Calculated properties

formula & theory & remark & energy of the segregated solute minus that at its most stable site in bulk Ir [eV] \\
\hline
intergranular diffusion of N along the Σ5 (210)[001] symmetrical tilt boundary in fcc Ir & RPBE & the same calculation in r2SCAN missed its lab check & -1.12 \\